First-principles data

[G₀W₀@r²SCAN (with r²SCAN's spin-orbit coupling added)] LiSr3SbO6 [R-3c]: smallest direct bandgap in single-shot GW (G₀W₀) with spin–orbit effects = 6.21 eV, calculated G₀W₀+SOC gap difference Eg(direct) − Eg(fundamental) = 0.35 eV
[G₀W₀@r²SCAN (with r²SCAN's spin-orbit coupling added)] TlIF6 [R3]: smallest direct bandgap in single-shot GW (G₀W₀) with spin–orbit effects = 7.25 eV, calculated G₀W₀+SOC gap difference Eg(direct) − Eg(fundamental) = 0.26 eV
[G₀W₀@r²SCAN (with r²SCAN's spin-orbit coupling added)] RbPbBr3 [Cmcm]: smallest direct bandgap in single-shot GW (G₀W₀) with spin–orbit effects = 3.90 eV, calculated G₀W₀+SOC gap difference Eg(direct) − Eg(fundamental) = 0.08 eV
[G₀W₀@r²SCAN (with r²SCAN's spin-orbit coupling added)] IrTeBr [C2/m]: smallest direct bandgap in single-shot GW (G₀W₀) with spin–orbit effects = 1.37 eV, calculated G₀W₀+SOC gap difference Eg(direct) − Eg(fundamental) = 0.00 eV
[G₀W₀@r²SCAN (with r²SCAN's spin-orbit coupling added)] BiAs2Te3I3 [P31m]: smallest direct bandgap in single-shot GW (G₀W₀) with spin–orbit effects = 1.04 eV, calculated G₀W₀+SOC gap difference Eg(direct) − Eg(fundamental) = 0.03 eV
[G₀W₀@r²SCAN (with r²SCAN's spin-orbit coupling added)] Rb2TeSe4 [Cmcm]: smallest direct bandgap in single-shot GW (G₀W₀) with spin–orbit effects = 1.80 eV, calculated G₀W₀+SOC gap difference Eg(direct) − Eg(fundamental) = 0.00 eV
[G₀W₀@r²SCAN] beta-Na2S2: smallest direct bandgap in single-shot GW (G₀W₀) with spin–orbit effects = 3.46 eV, calculated G₀W₀+SOC gap difference Eg(direct) − Eg(fundamental) = 0.00 eV
[G₀W₀@r²SCAN (with r²SCAN's spin-orbit coupling added)] SbTeI [C2/m]: smallest direct bandgap in single-shot GW (G₀W₀) with spin–orbit effects = 1.60 eV, calculated G₀W₀+SOC gap difference Eg(direct) − Eg(fundamental) = 0.32 eV
[G₀W₀@r²SCAN (with r²SCAN's spin-orbit coupling added)] KBa2IO6 [Fm-3m]: smallest direct bandgap in single-shot GW (G₀W₀) with spin–orbit effects = 5.74 eV, calculated G₀W₀+SOC gap difference Eg(direct) − Eg(fundamental) = 0.00 eV
[G₀W₀@r²SCAN (with r²SCAN's spin-orbit coupling added)] PdBrCl [R-3]: smallest direct bandgap in single-shot GW (G₀W₀) with spin–orbit effects = 1.95 eV, calculated G₀W₀+SOC gap difference Eg(direct) − Eg(fundamental) = 0.10 eV
[G₀W₀@r²SCAN (with r²SCAN's spin-orbit coupling added)] CsS3 [P-1]: smallest direct bandgap in single-shot GW (G₀W₀) with spin–orbit effects = 3.41 eV, calculated G₀W₀+SOC gap difference Eg(direct) − Eg(fundamental) = 0.20 eV
[G₀W₀@r²SCAN (with r²SCAN's spin-orbit coupling added)] rubidium lutetium scandium oxide (RbLu2ScO5) [P3m1]: smallest direct bandgap in single-shot GW (G₀W₀) with spin–orbit effects = 5.66 eV, calculated G₀W₀+SOC gap difference Eg(direct) − Eg(fundamental) = 0.34 eV
[G₀W₀@r²SCAN] (H3O)2KAl3F12 [R-3m]: smallest direct bandgap in single-shot GW (G₀W₀) with spin–orbit effects = 12.51 eV, calculated G₀W₀+SOC gap difference Eg(direct) − Eg(fundamental) = 0.03 eV
[G₀W₀@r²SCAN (with r²SCAN's spin-orbit coupling added)] calcium gallium arsenide (Ca5Ga2As6) [Pbam]: smallest direct bandgap in single-shot GW (G₀W₀) with spin–orbit effects = 0.94 eV, calculated G₀W₀+SOC gap difference Eg(direct) − Eg(fundamental) = 0.00 eV
[G₀W₀@r²SCAN (with r²SCAN's spin-orbit coupling added)] strontium lead fluoride (Sr2PbF6) [P-3m1]: smallest direct bandgap in single-shot GW (G₀W₀) with spin–orbit effects = 7.69 eV, calculated G₀W₀+SOC gap difference Eg(direct) − Eg(fundamental) = 0.36 eV
[G₀W₀@r²SCAN] H2B4O7 [P2_1]: smallest direct bandgap in single-shot GW (G₀W₀) with spin–orbit effects = 10.77 eV, calculated G₀W₀+SOC gap difference Eg(direct) − Eg(fundamental) = 0.09 eV
[G₀W₀@r²SCAN (with r²SCAN's spin-orbit coupling added)] TlW6Br9Cl4 [Imm2]: smallest direct bandgap in single-shot GW (G₀W₀) with spin–orbit effects = 3.14 eV, calculated G₀W₀+SOC gap difference Eg(direct) − Eg(fundamental) = 0.07 eV
[G₀W₀@r²SCAN] Ti2Si3O10 [Fdd2]: smallest direct bandgap in single-shot GW (G₀W₀) with spin–orbit effects = 6.23 eV, calculated G₀W₀+SOC gap difference Eg(direct) − Eg(fundamental) = 0.04 eV
[G₀W₀@r²SCAN (with r²SCAN's spin-orbit coupling added)] cesium lithium telluride (CsLi3Te2) [P4/nmm]: smallest direct bandgap in single-shot GW (G₀W₀) with spin–orbit effects = 3.75 eV, calculated G₀W₀+SOC gap difference Eg(direct) − Eg(fundamental) = 0.00 eV
[G₀W₀@r²SCAN (with r²SCAN's spin-orbit coupling added)] RbLuO2 [R-3m]: smallest direct bandgap in single-shot GW (G₀W₀) with spin–orbit effects = 5.66 eV, calculated G₀W₀+SOC gap difference Eg(direct) − Eg(fundamental) = 0.06 eV
[G₀W₀@r²SCAN (with r²SCAN's spin-orbit coupling added)] BaHI [P4/nmm]: smallest direct bandgap in single-shot GW (G₀W₀) with spin–orbit effects = 4.49 eV, calculated G₀W₀+SOC gap difference Eg(direct) − Eg(fundamental) = 0.00 eV
[G₀W₀@r²SCAN (with r²SCAN's spin-orbit coupling added)] Sr2OI2 [Ibam]: smallest direct bandgap in single-shot GW (G₀W₀) with spin–orbit effects = 5.14 eV, calculated G₀W₀+SOC gap difference Eg(direct) − Eg(fundamental) = 0.00 eV
[G₀W₀@r²SCAN (with r²SCAN's spin-orbit coupling added)] Pb3CdO4Br2 [I-4m2]: smallest direct bandgap in single-shot GW (G₀W₀) with spin–orbit effects = 1.65 eV, calculated G₀W₀+SOC gap difference Eg(direct) − Eg(fundamental) = 0.31 eV
[G₀W₀@r²SCAN (with r²SCAN's spin-orbit coupling added)] NaSbSe2 [Cc]: smallest direct bandgap in single-shot GW (G₀W₀) with spin–orbit effects = 1.48 eV, calculated G₀W₀+SOC gap difference Eg(direct) − Eg(fundamental) = 0.11 eV